Computed values

HSE06 + spin-orbit coupling run on junction between Ge and GaAs0.5P0.375Sb0.125 (substrate: GaAs(110)) finished: hole barrier from the first layer into the second = 0.471 eV, calculated first layer's gap = 0.711 eV, calculated second layer's gap = 1.35 eV
r2SCAN+rVV10 run on CuMnAs(001) covered by Li(100) finished: work of separation = 2.14 J/m², shortest distance across = 2.55 Å, contact potential = -1.61 eV
r2SCAN+rVV10 run on Li3P(0001) covered by MgO(100) finished: work of separation = 0.760 J/m², shortest distance across = 1.84 Å, interface dipole = 0.244 eV
r2SCAN+rVV10 with HSE06 band edges run on Pnma SrH2(100) on I-42d ZnSnSb2(110) finished: valence offset (film less substrate) = -1.95 eV, conduction offset (film less substrate) = 1.90 eV
r2SCAN+rVV10 run on Fd-3m Si(111) on Pnma SrIn2O4(001), fit 2 finished: work of separation = 2.18 J/m², shortest distance across = 1.71 Å, interface dipole = 1.57 eV
r2SCAN+rVV10 with HSE06 band edges run on AlInN2(100) [wurtzite (11-20)] covered by Ni3Sn4(100) (remark: this method failed a lab check: a barrier's change between two metals on one substrate) finished: electron barrier = 0.849 eV, hole barrier = 1.67 eV
r2SCAN+rVV10 run on MnTe(0001) covered by InSe(0001) (P-6m2) finished: work of separation = 0.182 J/m², shortest distance across = 3.99 Å, interface dipole = 0.115 eV
r2SCAN+rVV10 with HSE06 band edges run on CuGaS2(110)/LiBr(110) heterostructure finished: valence offset (film less substrate) = 2.13 eV, conduction offset (film less substrate) = -1.82 eV